DFT results

Task: estimate the r2SCAN result for BaPt2CuGa4 [R-3m, rhombohedral].
Answer: lattice constant a 4.295 Å and length of lattice vector c 28.92 Å